DFT results

* FeB-type HfSi, ε_biax = +0.5% in the (100) plane: PBEsol density of states within about 0.2 eV of the Fermi level 0.220 states/eV per atom, energy relative to the unstrained cell 0.730 meV/atom, mean in-plane stress, positive in tension 1.435 GPa
* YZrB4 (space group P6/mmm): mBEEF density of states within about 0.2 eV of the Fermi level 0.226 states/eV per atom
* ZrGe (space group Pnma): WC density of states within about 0.2 eV of the Fermi level 0.250 states/eV per atom
* Mn5As (space group Cmmm), on the lattice of Co5As: r2SCAN (remark: doubtful) density of states within about 0.2 eV of the Fermi level 0.571 states/eV per atom, spin polarisation near the Fermi level -7.90 %, largest spin moment on one atom 2.656 μB
* LaScOs (space group P4/nmm): MS-B86bl density of states within about 0.2 eV of the Fermi level 0.731 states/eV per atom
* Nb2InB2 (space group Cmmm): PBEsol density of states within about 0.2 eV of the Fermi level 0.655 states/eV per atom, shear modulus (Hill average) 81.29 GPa, Young's modulus (Hill average) 208.7 GPa, Drude plasma energy (mean over directions) 5.390 eV, resistivity times mean free path, ρλ (mean over directions) 8.582 10⁻¹⁶ Ω m², Poisson's ratio (Hill average) 0.284
* Heusler ScCu2In (space group Fm-3m), (001) in-plane biaxial strain of +2%, no out-of-plane cell relaxation: PBEsol density of states within about 0.2 eV of the Fermi level 0.383 states/eV per atom, mean Fermi velocity 5.872 10⁵ m/s, energy relative to the unstrained cell 9.108 meV/atom, mean in-plane stress, positive in tension 4.358 GPa
* Hf4ZnGaN2 (space group P-6m2): LDA (VWN) density of states within about 0.2 eV of the Fermi level 0.307 states/eV per atom
* Sc3ZrO (space group Pm-3m), lattice parameters set to Y3ZrO values: rSCAN density of states within about 0.2 eV of the Fermi level 1.838 states/eV per atom
* Mg6Rh2Pd (space group P-3m1): r2SCAN+SOC density of states within about 0.2 eV of the Fermi level 0.259 states/eV per atom
* ZrAl3-type Pd3In (space group I4/mmm), +2% strain along [001], no Poisson relaxation: r2SCAN+SOC density of states within about 0.2 eV of the Fermi level 0.317 states/eV per atom, energy relative to the unstrained cell 3.793 meV/atom, uniaxial stress, positive in tension 3.722 GPa
* RhPdO2 (space group R-3m), -3% uniaxial strain along [11-20], other dimensions held: r2SCAN density of states within about 0.2 eV of the Fermi level 0.134 states/eV per atom, energy relative to the unstrained cell 8.339 meV/atom, uniaxial stress, positive in tension -7.705 GPa
* LuIr (space group P63/mmc), +2.4% uniaxial strain along [0001], other dimensions held: HSE06 density of states within about 0.2 eV of the Fermi level 0.435 states/eV per atom, mean Fermi velocity 3.756 10⁵ m/s, energy relative to the unstrained cell 7.465 meV/atom, uniaxial stress, positive in tension 4.204 GPa
* Ta6Cd3Ag (space group Amm2): HSEsol+SOC density of states within about 0.2 eV of the Fermi level 0.381 states/eV per atom
* YHfIr2Al (space group I-4m2), lattice parameters set to YTiIr2Al values: r2SCAN+rVV10 density of states within about 0.2 eV of the Fermi level 0.624 states/eV per atom
* ZrVRu2 (space group Fm-3m): r2SCAN density of states within about 0.2 eV of the Fermi level 1.046 states/eV per atom, mean Fermi velocity 2.563 10⁵ m/s, Drude plasma energy (mean over directions) 3.806 eV, resistivity times mean free path, ρλ (mean over directions) 11.90 10⁻¹⁶ Ω m²
* PtAl3 (space group Cmcm): BEEF-vdW density of states within about 0.2 eV of the Fermi level 0.281 states/eV per atom
* YScSn2 (space group Amm2): LDA density of states within about 0.2 eV of the Fermi level 0.576 states/eV per atom, mean Fermi velocity 4.286 10⁵ m/s
* ScRhGaAl4 (space group P4/mmm): OFR2 density of states within about 0.2 eV of the Fermi level 0.275 states/eV per atom
* In2B2AsSb3 (space group Pmm2): r2SCAN+D3(BJ)-ATM density of states within about 0.2 eV of the Fermi level 0.127 states/eV per atom
* TiMoCAs (space group P63mc): r2SCAN-L density of states within about 0.2 eV of the Fermi level 0.499 states/eV per atom
* Hf2S (space group P63/mmc): rSCAN (remark: doubtful) density of states within about 0.2 eV of the Fermi level 0.422 states/eV per atom
* SrCuNiP2 (space group I-4m2): PBEsol density of states within about 0.2 eV of the Fermi level 0.295 states/eV per atom, shear modulus (Hill average) 73.64 GPa, Young's modulus (Hill average) 179.7 GPa, elastic constant C11 210.2 GPa, elastic constant C12 53.75 GPa, elastic constant C13 67.27 GPa
* WGe2 (space group I4/mmm), +1.5% strain along [100], no Poisson relaxation: WC density of states within about 0.2 eV of the Fermi level 0.282 states/eV per atom, mean Fermi velocity 4.395 10⁵ m/s
* SnCu (space group P6/mmm): WC density of states within about 0.2 eV of the Fermi level 0.402 states/eV per atom
* Co2RhAl3 (space group Cmmm), on the lattice of Ru2RhAl3: HSE06 density of states within about 0.2 eV of the Fermi level 0.229 states/eV per atom
* Ti2Pd2InGa (space group P-6m2): PBEsol density of states within about 0.2 eV of the Fermi level 0.719 states/eV per atom, Drude plasma energy (mean over directions) 4.606 eV, Drude plasma energy (in the basal plane) 2.971 eV, Drude plasma energy (along c) 6.781 eV, resistivity times mean free path, ρλ (mean over directions) 10.20 10⁻¹⁶ Ω m², resistivity times mean free path, ρλ (in the basal plane) 21.35 10⁻¹⁶ Ω m²
* TiNbGeC (space group P-6m2): MS2 density of states within about 0.2 eV of the Fermi level 0.559 states/eV per atom
* ScTaAg (space group P4/nmm): PBEsol density of states within about 0.2 eV of the Fermi level 0.790 states/eV per atom, shear modulus (Hill average) 48.92 GPa, Young's modulus (Hill average) 128.0 GPa, elastic constant C11 148.2 GPa, elastic constant C12 86.18 GPa, elastic constant C13 91.81 GPa
* V2WRh (space group P4/mmm), on the lattice of Ti2WRh: rSCAN density of states within about 0.2 eV of the Fermi level 1.198 states/eV per atom, mean Fermi velocity 2.179 10⁵ m/s
* Sn2GeSi (space group P3m1), -0.75% biaxial strain in the (11-20) plane: PBEsol density of states within about 0.2 eV of the Fermi level 0.271 states/eV per atom, mean Fermi velocity 4.403 10⁵ m/s, energy relative to the unstrained cell 0.860 meV/atom, mean in-plane stress, positive in tension -0.640 GPa
* MgNb2Rh3 (space group P4/mmm): r2SCAN+rVV10 (remark: doubtful: the average over energy may be far from the value at the Fermi level itself, and can even change the other way) density of states within about 0.2 eV of the Fermi level 0.826 states/eV per atom